Relaxed structures from a DFT study of these cases:
- an O vacancy with added F near the interface of amorphous SiO2 on β-Ga2O3(-201)
- an O vacancy near the interface of amorphous SiO2 on β-Ga2O3(-201)

They can include metastable forms and reference structures, such as a clean host or a free molecule. Learned potentials proposed many of the starting structures, and made any amorphous part.

A periodic cell (FGa60O155Si33, net moment 1 μB), relaxed in r2SCAN:
249
Lattice="10.5862 0 0 0.3246 10.5813 0 0 0 27.0751" pbc="T T T"
Ga 4.102 6.852 0.309
Ga 7.998 0.604 0.384
Ga 10.266 2.9 0.651
Ga 1.764 4.772 0.697
O 9.788 1.116 0.845
O 3.518 5.176 0.841
O 5.828 7.187 0.905
O 8.052 9.405 0.9
O 1.431 3.036 1.122
O 8.972 6.551 1.062
O 2.073 0.334 1.229
Ga 6.379 8.851 1.335
O 10.768 8.892 1.272
O 6.942 1.652 1.416
O 3.037 8.011 1.389
O 4.118 2.389 1.48
O 6.297 4.486 1.462
O 5.137 10.123 1.53
O 9.071 3.873 1.578
O 0.837 5.989 1.692
Ga 4.561 4.099 2.22
Ga 0.158 0.085 2.285
Ga 5.319 1.222 2.348
Ga 7.444 3.248 2.312
Ga 6.587 6.115 2.332
Ga 9.04 8.463 2.275
Ga 2.478 2.103 2.412
Ga 1.483 7.555 2.438
Ga 3.53 9.616 2.428
Ga 9.695 5.471 2.546
O 7.208 8.003 2.982
O 0.795 1.531 3.318
O 1.713 9.321 3.335
O 9.53 10.059 3.264
O 2.982 3.689 3.404
O 5.081 5.687 3.39
O 10.047 7.292 3.423
O 3.493 0.752 3.464
O 5.783 2.882 3.46
O 7.956 5.319 3.454
O 6.37 0.102 3.639
O 8.535 2.282 3.654
O 0.136 4.386 3.733
O 4.546 8.543 3.682
O 2.325 6.544 3.796
Ga 8.038 0.608 4.172
Ga 10.23 2.689 4.2
Ga 1.847 4.827 4.241
Ga 4.051 6.878 4.275
Ga 6.205 9.046 4.27
Ga 1.542 9.427 5.23
Ga 3.415 0.94 5.308
Ga 5.588 3.09 5.268
Ga 7.77 5.234 5.298
Ga 9.936 7.327 5.292
O 5.095 1.415 5.878
O 7.279 3.56 5.863
O 9.462 5.655 5.894
O 1.028 7.778 5.864
O 3.216 9.843 5.85
O 0.043 0.043 5.993
O 7.886 0.719 6.047
O 6.577 6.43 6.018
O 8.721 8.519 5.989
O 2.255 2.149 6.072
O 10.09 2.819 6.068
O 4.43 4.273 6.068
O 1.671 4.927 6.102
O 3.847 7.042 6.116
O 6.017 9.172 6.09
Ga 9.389 10.043 7.034
Ga 6.099 0.362 7.122
Ga 0.689 1.564 7.063
Ga 8.298 2.465 7.063
Ga 2.887 3.685 7.105
Ga 10.504 4.555 7.112
Ga 5.051 5.799 7.102
Ga 2.076 6.68 7.096
Ga 7.2 7.932 7.108
Ga 4.229 8.804 7.126
O 9.498 1.217 8.065
O 1.103 3.317 8.148
O 3.267 5.423 8.115
O 0.532 6.092 8.142
O 5.451 7.554 8.1
O 2.681 8.21 8.129
O 7.617 9.684 8.087
O 4.847 10.364 8.108
O 6.779 1.879 8.166
O 8.951 3.95 8.162
O 1.681 0.488 8.302
O 6.1 4.723 8.307
O 8.25 6.823 8.291
O 10.405 8.962 8.26
O 3.919 2.633 8.355
Ga 9.932 7.291 8.849
Ga 3.357 0.969 8.914
Ga 7.779 5.152 8.903
Ga 1.504 9.399 8.881
Ga 5.6 3.067 8.955
Ga 9.345 1.354 9.898
Ga 0.955 3.425 10.022
Ga 3.118 5.534 9.967
Ga 5.294 7.652 9.965
Ga 7.428 9.831 9.962
O 4.817 5.953 10.448
O 7.008 8.103 10.413
O 9.145 10.269 10.427
O 0.41 1.773 10.572
O 2.632 3.882 10.606
O 3.114 1.149 10.732
O 9.813 7.341 10.71
O 4.211 8.904 10.702
O 1.313 9.439 10.721
O 5.927 0.373 10.772
O 5.598 3.225 10.812
O 7.659 5.212 10.769
O 2.042 6.788 10.78
O 10.375 4.607 10.887
O 8.33 2.346 11.174
Ga 10.189 9.185 11.649
Ga 0.497 6.196 11.688
Ga 7.976 7.081 11.655
Ga 5.741 4.898 11.775
Ga 2.711 8.368 11.771
Ga 4.61 10.52 11.785
Ga 1.469 0.69 11.892
Ga 8.789 4.147 11.919
Ga 6.408 1.838 11.97
Ga 3.526 2.82 12.013
O 6.346 6.47 12.552
O 8.619 8.672 12.551
O 10.382 0.18 12.668
O 2.981 10.02 12.676
Ga 9.113 1.441 12.841
O 4.721 1.56 12.75
O 4.195 4.425 12.836
O 0.707 7.863 12.843
O 1.918 2.305 12.912
O 8.979 5.917 12.934
O 1.424 5.161 13.002
O 3.709 7.299 13.027
O 6.941 3.672 13.149
O 7.466 0.799 13.188
F 5.773 9.322 13.198
O 9.683 3.125 13.302
Ga 3.093 5.701 13.585
Ga 0.835 3.542 13.721
Ga 5.472 7.518 13.788
Ga 7.736 9.558 13.94
Si 8.437 6.455 14.438
O 7.308 7.621 14.539
Si 0.551 7.869 14.475
Si 6.984 3.792 14.807
O 9.763 7.203 15.043
O 0.874 9.362 14.966
O 1.661 6.84 15.059
O 7.885 5.109 15.172
O 0.744 4.176 15.442
O 4.758 7.29 15.433
O 7.615 2.458 15.487
O 5.504 3.966 15.495
O 9.285 0.384 15.668
O 3.149 5.14 15.653
Si 1.512 5.476 15.956
Si 0.509 10.425 16.123
O 1.181 1.118 16.328
Si 8.098 1.232 16.413
Si 4.189 4.084 16.41
O 3.247 2.777 16.453
Si 4.819 8.065 16.802
O 3.882 9.411 16.893
O 6.845 0.368 16.98
O 6.354 8.496 17.168
Si 2.127 2.002 17.33
O 0.953 5.925 17.38
O 0.532 9.529 17.458
O 8.903 1.745 17.71
O 4.497 4.582 17.928
O 4.219 7.154 18.021
Si 6.736 9.789 18.053
O 8.062 4.15 18.187
O 3.021 1.079 18.289
O 1.279 2.958 18.336
Si 3.801 10.13 18.357
O 9.138 6.427 18.693
Si 4.864 5.915 18.815
O 6.464 6.154 18.809
Si 10.759 6.268 18.761
Si 8.425 2.735 18.869
O 5.353 10.12 18.892
Si 0.997 9.198 18.969
Si 7.886 5.479 19.099
O 7.984 9.497 19.055
O 2.579 9.448 19.2
O 0.754 7.648 19.318
O 7.061 2.195 19.57
Si 0.601 3.448 19.738
O 0.527 5.06 19.755
O 9.69 2.843 19.868
O 10.547 10.093 19.852
O 4.302 5.882 20.332
Si 9.002 9.79 20.289
O 7.883 4.995 20.644
O 8.113 0.458 21.122
Si 6.95 1.561 21.068
O 1.388 3.055 21.071
O 5.504 0.884 21.314
O 9.101 8.552 21.33
O 3.325 10.295 21.738
Si 4.389 5.591 21.942
Si 7.299 4.365 22.024
O 7.341 2.746 22.089
Si 4.141 0.833 22.181
O 3.548 2.316 22.165
O 5.731 4.722 22.18
Si 2.333 3.345 22.344
O 3.021 4.807 22.346
O 0.89 8.798 22.546
Si 9.83 8.666 22.781
Si 2.168 9.789 22.826
O 4.515 6.885 22.915
O 8.273 4.937 23.17
O 1.188 0.597 23.298
O 9.289 10.024 23.502
O 9.325 7.361 23.6
O 4.534 0.546 23.723
O 1.478 3.104 23.726
O 3.064 9.199 24.031
Si 8.269 6.232 24.14
O 6.73 6.648 24.255
Si 0.934 1.728 24.401
Si 5.221 7.195 24.377
O 5.537 8.779 24.629
Si 4.405 9.902 24.655
O 9.943 1.612 24.763
Si 9.005 0.257 24.899
O 8.71 5.801 25.616
O 4.279 6.701 25.579
O 7.684 0.74 25.662
O 1.696 1.425 25.814
O 9.922 9.702 25.915
O 4.09 10.45 26.145
O 0.232 7.231 26.308
O 1.8 9.377 26.331
Si 2.265 0.164 26.676
O 10.713 4.637 26.713
Si 0.37 8.781 26.696
Si 9.787 6.043 26.772

A periodic cell (FGa60O155Si33, charge +1), relaxed in HSE06:
249
Lattice="10.5862 0 0 0.3246 10.5813 0 0 0 27.0751" pbc="T T T"
Ga 4.109 6.851 0.306
Ga 8 0.614 0.37
Ga 10.263 2.918 0.657
Ga 1.757 4.787 0.695
O 9.779 1.139 0.852
O 3.508 5.19 0.851
O 5.823 7.196 0.925
O 8.052 9.422 0.913
O 1.426 3.053 1.126
O 8.976 6.558 1.064
O 2.072 0.344 1.225
Ga 6.383 8.859 1.326
O 10.767 8.906 1.279
O 6.948 1.657 1.419
O 3.045 8.017 1.394
O 4.119 2.403 1.493
O 6.294 4.499 1.482
O 5.144 10.129 1.544
O 9.075 3.879 1.604
O 0.839 5.995 1.711
Ga 4.555 4.112 2.218
Ga 0.15 0.103 2.28
Ga 5.322 1.236 2.337
Ga 7.44 3.252 2.303
Ga 6.579 6.127 2.346
Ga 9.036 8.486 2.285
Ga 2.475 2.119 2.408
Ga 1.489 7.57 2.426
Ga 3.525 9.631 2.416
Ga 9.691 5.488 2.545
O 7.199 8.03 2.988
O 0.784 1.549 3.315
O 1.708 9.333 3.337
O 9.527 10.079 3.272
O 2.975 3.704 3.404
O 5.074 5.704 3.399
O 10.033 7.309 3.43
O 3.479 0.766 3.465
O 5.784 2.892 3.465
O 7.955 5.352 3.466
O 6.36 0.132 3.659
O 8.523 2.303 3.676
O 4.528 8.568 3.696
O 10.709 4.41 3.758
O 2.312 6.567 3.809
Ga 8.032 0.626 4.17
Ga 10.223 2.707 4.192
Ga 1.84 4.845 4.228
Ga 4.04 6.899 4.263
Ga 6.188 9.073 4.256
Ga 1.549 9.431 5.222
Ga 3.419 0.948 5.299
Ga 5.601 3.09 5.265
Ga 7.783 5.232 5.299
Ga 9.945 7.328 5.289
O 5.092 1.425 5.892
O 7.282 3.568 5.887
O 9.463 5.668 5.919
O 1.029 7.791 5.878
O 3.214 9.86 5.865
O 0.057 0.041 6.018
O 6.598 6.42 6.047
O 8.742 8.512 6.023
O 7.893 0.721 6.059
O 2.27 2.147 6.097
O 10.096 2.82 6.075
O 4.452 4.269 6.087
O 1.687 4.93 6.102
O 3.86 7.045 6.114
O 6.026 9.175 6.088
Ga 9.4 10.047 7.029
Ga 6.104 0.368 7.116
Ga 0.693 1.572 7.058
Ga 8.304 2.465 7.073
Ga 2.899 3.694 7.093
Ga 10.517 4.554 7.105
Ga 5.063 5.802 7.09
Ga 2.092 6.683 7.083
Ga 7.21 7.933 7.097
Ga 4.241 8.813 7.112
O 9.492 1.226 8.092
O 3.284 5.434 8.121
O 0.551 6.09 8.138
O 5.457 7.567 8.099
O 2.696 8.215 8.124
O 7.612 9.686 8.093
O 4.855 10.373 8.121
O 6.778 1.882 8.182
O 1.105 3.325 8.157
O 8.959 3.953 8.175
O 1.672 0.506 8.317
O 6.098 4.745 8.339
O 8.245 6.837 8.329
O 10.407 8.973 8.278
O 3.919 2.657 8.371
Ga 9.949 7.287 8.815
Ga 3.352 0.989 8.882
Ga 5.604 3.081 8.949
Ga 7.786 5.153 8.893
Ga 1.518 9.402 8.852
Ga 9.351 1.331 9.923
Ga 5.3 7.662 9.943
Ga 7.443 9.811 9.944
Ga 0.96 3.426 10.018
Ga 3.145 5.532 9.963
O 9.15 10.25 10.437
O 4.83 5.98 10.49
O 7.002 8.1 10.452
O 0.4 1.786 10.595
O 2.631 3.896 10.618
O 3.126 1.169 10.714
O 9.849 7.307 10.686
O 4.244 8.904 10.731
O 1.346 9.431 10.699
O 5.626 3.239 10.816
O 7.677 5.192 10.785
O 2.078 6.778 10.802
O 5.999 0.329 10.875
O 10.377 4.578 10.934
O 8.308 2.266 11.285
Ga 8.023 7.015 11.581
Ga 10.251 9.163 11.594
Ga 0.53 6.179 11.681
Ga 4.592 10.558 11.74
Ga 5.748 4.915 11.788
Ga 2.73 8.371 11.767
Ga 1.471 0.708 11.898
Ga 6.417 1.863 11.981
Ga 3.528 2.841 12.018
Ga 8.797 4.123 11.966
O 8.684 8.619 12.479
O 10.38 0.161 12.647
O 6.403 6.457 12.64
O 4.736 1.574 12.739
O 2.99 10.037 12.654
O 4.206 4.439 12.837
O 0.726 7.864 12.833
Ga 9.119 1.402 12.924
O 1.926 2.312 12.914
O 8.979 5.933 12.942
O 1.432 5.157 13.016
O 3.704 7.303 13.062
O 6.958 3.649 13.175
O 9.689 3.094 13.338
F 5.757 9.352 13.278
O 7.481 0.7 13.382
Ga 3.091 5.694 13.608
Ga 7.647 9.49 13.64
Ga 0.842 3.54 13.738
Ga 5.436 7.499 13.799
Si 8.418 6.548 14.402
O 7.368 7.844 14.522
Si 0.557 7.889 14.464
Si 6.968 3.846 14.83
O 0.852 9.386 14.949
O 9.754 7.247 15.02
O 7.768 5.25 15.14
O 1.647 6.855 15.06
O 0.736 4.195 15.44
O 7.647 2.541 15.521
O 5.482 3.965 15.497
O 4.852 7.228 15.466
O 9.236 0.377 15.635
O 3.136 5.159 15.64
Si 1.497 5.493 15.958
Si 0.476 10.441 16.112
O 1.129 1.149 16.298
Si 8.094 1.271 16.413
O 3.209 2.804 16.424
Si 4.167 4.096 16.413
Si 4.863 8.039 16.822
O 6.845 0.357 16.901
O 3.912 9.371 16.856
O 6.39 8.497 17.169
Si 2.102 2.009 17.302
O 0.936 5.938 17.372
O 0.512 9.548 17.439
O 8.896 1.734 17.717
O 4.476 4.587 17.924
O 4.251 7.152 18.04
Si 6.747 9.812 18.032
O 3.021 1.062 18.199
O 8.083 4.142 18.196
O 1.284 2.948 18.336
Si 3.803 10.121 18.305
O 9.136 6.42 18.709
Si 4.869 5.899 18.835
O 6.468 6.119 18.815
Si 10.755 6.272 18.765
O 5.354 10.143 18.84
Si 8.437 2.731 18.886
Si 0.99 9.209 18.949
O 7.989 9.552 19.038
Si 7.895 5.462 19.118
O 2.576 9.457 19.148
O 0.751 7.66 19.292
O 7.073 2.19 19.577
Si 0.616 3.449 19.739
O 0.541 5.06 19.74
O 10.547 10.101 19.834
O 9.71 2.837 19.865
O 4.304 5.868 20.342
Si 9.005 9.806 20.286
O 7.89 4.973 20.655
O 8.117 0.462 21.13
Si 6.948 1.557 21.077
O 1.404 3.066 21.066
O 5.503 0.877 21.304
O 9.107 8.562 21.315
O 3.327 10.282 21.734
Si 7.3 4.355 22.039
Si 4.393 5.584 21.956
O 7.33 2.739 22.098
Si 4.141 0.82 22.177
O 3.545 2.3 22.161
O 5.738 4.723 22.183
Si 2.342 3.338 22.348
O 3.033 4.795 22.357
O 0.892 8.798 22.536
Si 9.835 8.659 22.769
Si 2.17 9.784 22.823
O 4.518 6.878 22.922
O 8.272 4.927 23.181
O 1.196 0.593 23.291
O 9.289 10.002 23.508
O 9.333 7.346 23.571
O 4.541 0.529 23.712
O 1.478 3.096 23.721
O 3.06 9.198 24.031
Si 8.274 6.234 24.131
O 6.741 6.664 24.241
Si 0.931 1.722 24.389
Si 5.228 7.191 24.379
O 5.526 8.773 24.646
O 9.941 1.603 24.74
Si 4.4 9.899 24.652
Si 9.004 0.253 24.89
O 8.712 5.822 25.613
O 4.301 6.684 25.584
O 7.688 0.744 25.654
O 1.68 1.424 25.809
O 9.921 9.718 25.928
O 4.081 10.462 26.137
O 0.23 7.243 26.322
O 1.798 9.38 26.341
Si 2.259 0.171 26.669
O 10.702 4.652 26.728
Si 0.366 8.793 26.703
Si 9.781 6.058 26.773

A periodic cell (FGa60O155Si33, net moment 1 μB), relaxed in HSE06:
249
Lattice="10.5862 0 0 0.3246 10.5813 0 0 0 27.0751" pbc="T T T"
Ga 4.104 6.85 0.308
Ga 7.993 0.61 0.373
Ga 10.257 2.913 0.663
Ga 1.754 4.781 0.697
O 9.774 1.133 0.845
O 3.505 5.184 0.839
O 5.82 7.195 0.919
O 8.043 9.417 0.906
O 1.424 3.045 1.115
O 8.97 6.56 1.062
O 2.067 0.336 1.22
Ga 6.376 8.857 1.338
O 10.763 8.902 1.272
O 6.935 1.657 1.406
O 3.037 8.015 1.386
O 4.111 2.396 1.486
O 6.287 4.494 1.473
O 5.134 10.126 1.537
O 9.062 3.884 1.586
O 0.829 6 1.691
Ga 4.551 4.106 2.218
Ga 0.147 0.095 2.28
Ga 5.314 1.231 2.339
Ga 7.432 3.249 2.301
Ga 6.573 6.121 2.341
Ga 9.031 8.478 2.28
Ga 2.47 2.113 2.408
Ga 1.484 7.563 2.429
Ga 3.522 9.624 2.422
Ga 9.683 5.487 2.547
O 7.197 8.023 2.983
O 0.779 1.546 3.302
O 1.705 9.326 3.331
O 9.521 10.073 3.258
O 2.967 3.702 3.392
O 5.066 5.698 3.388
O 10.032 7.304 3.424
O 3.474 0.76 3.461
O 5.776 2.887 3.458
O 7.947 5.345 3.457
O 6.362 0.115 3.637
O 8.526 2.289 3.65
O 10.714 4.396 3.729
O 4.536 8.552 3.681
O 2.317 6.551 3.791
Ga 8.03 0.618 4.168
Ga 10.219 2.701 4.191
Ga 1.836 4.837 4.235
Ga 4.039 6.89 4.271
Ga 6.189 9.064 4.263
Ga 1.542 9.426 5.226
Ga 3.413 0.939 5.304
Ga 5.589 3.087 5.266
Ga 7.769 5.237 5.298
Ga 9.933 7.33 5.291
O 3.215 9.843 5.843
O 5.092 1.414 5.87
O 7.279 3.562 5.853
O 9.461 5.658 5.887
O 1.026 7.779 5.855
O 0.046 0.038 5.998
O 7.889 0.719 6.042
O 6.581 6.425 6.03
O 8.726 8.517 6.001
O 2.26 2.144 6.08
O 10.092 2.817 6.06
O 4.435 4.268 6.075
O 1.673 4.927 6.097
O 3.847 7.041 6.112
O 6.019 9.171 6.084
Ga 9.388 10.045 7.03
Ga 6.095 0.364 7.12
Ga 0.686 1.565 7.056
Ga 8.295 2.467 7.058
Ga 2.886 3.687 7.1
Ga 10.502 4.558 7.106
Ga 5.051 5.8 7.098
Ga 2.074 6.683 7.092
Ga 7.199 7.935 7.106
Ga 4.226 8.806 7.123
O 9.492 1.223 8.061
O 6.769 1.886 8.147
O 1.098 3.323 8.143
O 8.944 3.959 8.143
O 3.263 5.427 8.113
O 0.526 6.101 8.126
O 5.446 7.56 8.097
O 2.673 8.217 8.114
O 7.609 9.69 8.086
O 4.837 10.371 8.094
O 1.674 0.49 8.299
O 6.099 4.726 8.308
O 8.249 6.826 8.291
O 10.402 8.965 8.26
O 3.917 2.638 8.356
Ga 9.929 7.294 8.845
Ga 3.349 0.974 8.901
Ga 5.599 3.07 8.949
Ga 7.776 5.157 8.896
Ga 1.5 9.401 8.877
Ga 9.355 1.344 9.894
Ga 0.962 3.421 10.015
Ga 3.127 5.528 9.965
Ga 5.303 7.645 9.962
Ga 7.432 9.825 9.962
O 4.822 5.949 10.444
O 7.013 8.098 10.409
O 9.148 10.264 10.421
O 0.417 1.77 10.561
O 2.636 3.878 10.599
O 3.112 1.142 10.719
O 9.823 7.334 10.705
O 4.224 8.892 10.707
O 1.316 9.423 10.715
O 5.934 0.365 10.774
O 5.619 3.225 10.804
O 7.672 5.21 10.761
O 2.058 6.778 10.789
O 10.391 4.605 10.884
O 8.345 2.344 11.163
Ga 10.193 9.179 11.645
Ga 0.507 6.197 11.682
Ga 7.976 7.076 11.656
Ga 5.742 4.892 11.775
Ga 2.724 8.363 11.77
Ga 4.607 10.522 11.768
Ga 1.47 0.688 11.886
Ga 8.803 4.145 11.9
Ga 6.404 1.836 11.97
Ga 3.517 2.819 12.015
O 6.345 6.464 12.547
O 8.622 8.666 12.541
O 10.38 0.183 12.648
O 4.714 1.559 12.73
O 2.983 10.02 12.658
Ga 9.112 1.443 12.822
O 4.189 4.424 12.823
O 0.703 7.855 12.846
O 1.911 2.305 12.902
O 8.971 5.907 12.927
O 1.426 5.16 13.002
O 3.711 7.294 13.039
O 7.471 0.799 13.173
O 6.929 3.656 13.151
F 5.774 9.314 13.21
O 9.686 3.123 13.284
Ga 3.092 5.697 13.581
Ga 0.831 3.542 13.714
Ga 5.478 7.513 13.793
Ga 7.745 9.555 13.933
Si 8.432 6.44 14.429
O 7.316 7.611 14.529
Si 0.542 7.856 14.475
Si 6.977 3.779 14.804
O 9.76 7.179 15.035
O 0.851 9.35 14.97
O 1.655 6.833 15.06
O 7.878 5.096 15.161
O 0.753 4.168 15.433
O 4.776 7.284 15.442
O 7.604 2.446 15.489
O 5.5 3.957 15.496
O 9.29 0.389 15.689
O 3.148 5.136 15.652
Si 1.51 5.469 15.951
Si 0.51 10.418 16.13
O 1.193 1.102 16.331
Si 8.096 1.231 16.423
Si 4.191 4.085 16.414
O 3.248 2.782 16.465
Si 4.836 8.055 16.811
O 3.896 9.395 16.898
O 6.853 0.36 16.993
O 6.367 8.491 17.174
Si 2.137 1.987 17.332
O 0.944 5.91 17.371
O 0.539 9.524 17.461
O 8.892 1.758 17.716
O 4.511 4.588 17.925
O 4.242 7.151 18.035
Si 6.741 9.781 18.061
O 8.061 4.152 18.21
O 3.043 1.065 18.276
O 1.289 2.929 18.345
Si 3.809 10.116 18.356
O 9.151 6.414 18.721
Si 4.878 5.909 18.826
O 6.476 6.149 18.84
Si 10.771 6.255 18.761
Si 8.428 2.738 18.884
O 5.357 10.105 18.895
Si 1.002 9.187 18.967
Si 7.896 5.474 19.127
O 7.981 9.49 19.068
O 2.58 9.45 19.198
O 0.773 7.635 19.304
O 7.072 2.195 19.592
Si 0.614 3.437 19.738
O 0.553 5.047 19.745
O 9.702 2.843 19.868
O 10.545 10.07 19.851
O 4.31 5.865 20.339
Si 9.003 9.779 20.296
O 7.894 4.984 20.667
O 8.12 0.448 21.13
Si 6.959 1.552 21.083
O 1.395 3.051 21.073
O 5.514 0.876 21.327
O 9.105 8.544 21.337
O 3.337 10.279 21.744
Si 4.398 5.576 21.947
Si 7.305 4.351 22.041
O 7.346 2.735 22.107
Si 4.146 0.821 22.185
O 3.547 2.298 22.161
O 5.74 4.71 22.186
Si 2.341 3.333 22.344
O 3.034 4.79 22.351
O 0.896 8.791 22.547
Si 9.838 8.652 22.783
Si 2.174 9.78 22.824
O 4.522 6.868 22.919
O 8.272 4.923 23.19
O 1.197 0.59 23.286
O 9.294 10.001 23.512
O 9.338 7.342 23.592
O 4.534 0.537 23.726
O 1.484 3.093 23.723
O 3.062 9.193 24.033
Si 8.276 6.228 24.142
O 6.743 6.659 24.246
Si 0.938 1.717 24.389
Si 5.229 7.188 24.375
O 5.531 8.772 24.627
O 9.948 1.599 24.742
Si 4.401 9.894 24.654
Si 9.007 0.253 24.894
O 8.708 5.811 25.623
O 4.3 6.692 25.582
O 7.69 0.746 25.652
O 1.694 1.414 25.802
O 9.917 9.713 25.928
O 4.083 10.443 26.142
O 0.223 7.24 26.312
O 1.793 9.375 26.33
Si 2.26 0.159 26.67
O 10.702 4.647 26.721
Si 0.363 8.787 26.701
Si 9.783 6.052 26.779
